Computed values

Within DFT-r2SCAN, Y3Ru2Pt (space group P4/mmm) is found to have a real dielectric function ε1(633 nm) of -4.8 and an absorptive part ε2 of the complex permittivity for 633 nm light of 13.